First-principles data

crystal, symmetry, system, method, remark, result
rhombohedral CoAl, #166, "(11-20)-oriented surface, 8.0 Å thick", PBEsol, -, average distance from each atom to its closest neighbor 2.418 Å; separation of the film's two opposite outermost atomic planes 6.903 Å; minimum atomic pair distance r_min 2.324 Å
trigonal NbSeTe, #156, "Sb atom occupying a Se lattice site (Sb_Se) (site 2 of 4), with 25% antimony", optB88-vdW, -, "near-Fermi-level density of states (DOS, window half-width ≈ 0.4 eV) 0.781 states/eV per atom"
tetragonal ZnCdTe2, #115, -, bond-order (force field), -, Θ_D (elastic) 198.0 K
Sc3AlGaN5, Imm2, -, PBE, doubtful: the cell and its end members may not have kept one structure, energy relative to the composition-weighted average of Sc3Al2N5 and Sc3Ga2N5 in their Immm forms 4.236 meV atom⁻¹